DFT results

At the TASK on r2SCAN+rVV10 geometries level, the short-circuited TaC(111)/Pca2_1-ZrO2(001)/TaC(111) heterostructure with each electrode terminated by its C plane (8 cation layers, rock-salt TaC strained to match the film, abrupt interfaces, single domain, polarization referenced to cubic fluorite) (remark: the same calculation in HSE06 missed its lab check; an electrode reconstructed) shows an electron barrier (interface that the polarization points toward) of 2.64 eV.

According to HSE06 band edges on the r2SCAN+rVV10 line-up, the short-circuited TiN(111)/Pca2_1-ZrO2(001)/TiN(111) heterostructure with each electrode terminated by its Ti plane (8 cation planes thick, rock-salt TiN strained to fit the film, abrupt single-domain model, polarization counted from cubic fluorite, with 1/2 H added for each outermost cation at its top interface, polarized away from the top interface) (remark: this method missed its lab check; a band edge is near the Fermi level in r2SCAN+rVV10, so carriers may spill into the film; electrons in the film probably pin an interface's barrier) has an electron barrier (interface that the polarization points away from) of 1.13 eV, an electron barrier (interface that the polarization points toward) of 0.67 eV, a hole barrier (interface that the polarization points away from) of 4.44 eV and a hole barrier (interface that the polarization points toward) of 4.90 eV.

According to spin-polarized r2SCAN+rVV10 on geometries relaxed without spin, a tetragonal-phase (P4mm) BaTiO3 (001) capacitor with a SrO-ended SrRuO3(001) lower electrode and an Al(001) upper electrode, shorted (17 cation planes terminated by TiO2, cubic perovskite SrRuO3 and fcc Al electrodes strained to the film, abrupt, single domain, P pointing away from the top electrode) (remark: the same calculation in HSE06 missed its lab check; an electrode reconstructed; sensitive to spin; carriers spilled into the film in r2SCAN+rVV10, so barriers and fields reflect a pinned band edge, not the interface) has an electron barrier (interface that the polarization points away from) of -0.26 eV, an electron barrier (interface that the polarization points toward) of 0.04 eV, a hole barrier (interface that the polarization points away from) of 2.49 eV and a hole barrier (interface that the polarization points toward) of 2.19 eV.

At the PBEsol on r2SCAN+rVV10 geometries level, a wurtzite Al0.75Y0.25N(0001) film sandwiched between two W(110) electrodes under short-circuit boundary conditions (thickness 8 cation planes, ordered alloy, minority cation in zigzag chains, electrode bcc W strained to match the film, single polar domain) (remark: the same calculation in HSE06 missed its lab check; the electrode is strained by up to 5.4%; an interface reacted) shows an electron barrier (interface that the polarization points away from) of 0.48 eV, an electron barrier (interface that the polarization points toward) of 1.26 eV, a hole barrier (interface that the polarization points away from) of 2.25 eV and a hole barrier (interface that the polarization points toward) of 1.47 eV.

According to r2SCAN+rVV10, the short-circuited Ag/PbTiO3/Ag heterostructure (tetragonal P4mm film, all layers (001)-oriented) (16 cation planes from TiO2 at the bottom to PbO at the top, Ag (fcc) strained to the film's in-plane cell, sharp-interface monodomain model, P directed bottom to top after flipping spontaneously) (remark: the same calculation in HSE06 missed its lab check; the electrode is strained by up to 5.0%; sensitive to the k-mesh; a band edge is near the Fermi level in r2SCAN+rVV10, so carriers may spill into the film) has an electron barrier (interface that the polarization points away from) of 1.05 eV, an electron barrier (interface that the polarization points toward) of 0.16 eV, a hole barrier (interface that the polarization points away from) of 0.94 eV and a hole barrier (interface that the polarization points toward) of 1.83 eV.

According to TASK on r2SCAN+rVV10 geometries, the short-circuited TiN(111)/Pca2_1-Hf0.5Zr0.5O2(001)/TiN(111) heterostructure with each electrode terminated by its Ti plane (8 cation planes thick, ordered alloy, rock-salt TiN strained to fit the film, abrupt single-domain model, polarization counted from cubic fluorite, with Hf in place of all the outermost cations at its top interface, polarized toward the top interface) (remark: the same calculation in HSE06 missed its lab check) has an electron barrier (interface that the polarization points away from) of 1.15 eV, an electron barrier (interface that the polarization points toward) of 1.19 eV, a hole barrier (interface that the polarization points away from) of 4.21 eV and a hole barrier (interface that the polarization points toward) of 4.17 eV.

According to PBEsol with a finer k-mesh on r2SCAN+rVV10 geometries, a wurtzite Al0.67Sc0.33N(0001) film sandwiched between two Mo(110) electrodes under short-circuit boundary conditions (8 cation planes thick, ordered alloy with zigzag chains of the rarer cation, bcc Mo strained to fit the film, abrupt single-domain model, with W in place of the metal of the electrode's first plane at its top interface, polarized toward the top interface) (remark: the same calculation in HSE06 missed its lab check) has an electron barrier (interface that the polarization points away from) of 0.85 eV, an electron barrier (interface that the polarization points toward) of 1.23 eV, a hole barrier (interface that the polarization points away from) of 2.02 eV and a hole barrier (interface that the polarization points toward) of 1.64 eV.

According to PBEsol with a finer k-mesh on r2SCAN+rVV10 geometries, the TiC/ZnO/TiC stack in short circuit ((0001)-oriented wurtzite film, C-terminated (111) electrodes) (8 cation layers, mismatch taken up by straining the rock-salt TiC, abrupt interfaces, no domain walls) (remark: the same calculation in HSE06 missed its lab check; the electrode is strained by up to 5.7%; an electrode reconstructed; sensitive to the k-mesh; a band edge is near the Fermi level in r2SCAN+rVV10, so carriers may spill into the film) has an electron barrier (interface that the polarization points away from) of -1.37 eV, an electron barrier (interface that the polarization points toward) of -0.33 eV, a hole barrier (interface that the polarization points away from) of 2.08 eV and a hole barrier (interface that the polarization points toward) of 1.04 eV.

According to PBEsol with a finer k-mesh on r2SCAN+rVV10 geometries, a short-circuited CoAl/KNbO3/CoAl (001) heterostructure with Co-terminated CoAl and with KNbO3 in the tetragonal P4mm phase (16-cation-plane film, NbO2-terminated at the bottom and KO-terminated at the top, CoAl (CsCl type) strained to the film in-plane lattice, sharp interfaces, single domain, polarization up, toward the top electrode) (remark: the same calculation in HSE06 missed its lab check; carriers spilled into the film in r2SCAN+rVV10, so barriers and fields reflect a pinned band edge, not the interface) has an electron barrier (interface that the polarization points away from) of 0.28 eV, an electron barrier (interface that the polarization points toward) of -0.14 eV, a hole barrier (interface that the polarization points away from) of 1.27 eV and a hole barrier (interface that the polarization points toward) of 1.68 eV.

At the spin-polarized r2SCAN+rVV10 on geometries relaxed without spin level, a shorted capacitor of polar (Pca21) Hf0.5Zr0.5O2 (001) between O-ended IrO2(100) electrodes (8 cation planes thick, ordered alloy, rutile IrO2 strained to fit the film, abrupt single-domain model, polarization counted from cubic fluorite, with 1/2 O removed and 1/2 F added for each outermost cation at its top interface, polarized toward the top interface) (remark: the same calculation in HSE06 missed its lab check; an electrode reconstructed; the film became distorted at an interface) shows an electron barrier (interface that the polarization points away from) of 3.65 eV, an electron barrier (interface that the polarization points toward) of 1.89 eV, a hole barrier (interface that the polarization points away from) of 0.95 eV and a hole barrier (interface that the polarization points toward) of 2.71 eV.

According to TASK on r2SCAN+rVV10 geometries, the CoSi2(001)/Pca2_1-Hf0.5Zr0.5O2(001)/CoSi2(001) junction in short circuit with Si termination of both electrodes (8 cation planes thick, ordered alloy, fluorite-type CoSi2 strained to fit the film, abrupt single-domain model, polarization counted from cubic fluorite, with 1/2 O removed and 1/2 N added for each outermost cation at its top interface, polarized away from the top interface) (remark: the same calculation in HSE06 missed its lab check; the electrode is strained by up to 5.1%) has an electron barrier (interface that the polarization points away from) of 1.89 eV, an electron barrier (interface that the polarization points toward) of 1.90 eV, a hole barrier (interface that the polarization points away from) of 3.42 eV and a hole barrier (interface that the polarization points toward) of 3.41 eV.

According to TASK on r2SCAN+rVV10 geometries, (0001)-oriented wurtzite-type Al0.86B0.14N between N-terminated MoN(0001) electrodes at zero bias (8 cation layers thick, ordered alloy with zigzag minority-cation chains, NiAs-type MoN strained to match the film, abrupt interfaces, single domain) (remark: the same calculation in HSE06 missed its lab check; the electrode is strained by up to 6.4%; an electrode reconstructed; sensitive to spin) has an electron barrier (interface that the polarization points away from) of 5.37 eV, an electron barrier (interface that the polarization points toward) of 3.79 eV, a hole barrier (interface that the polarization points away from) of 0.62 eV and a hole barrier (interface that the polarization points toward) of 2.20 eV.